Calculated properties

| compound | space group | theory | density of states within about 0.2 eV of the Fermi energy [states/eV per atom] |
|---|---|---|---|
| CaCuZn₂Se₄ | I4̄2m | PBEsol | 0.934 |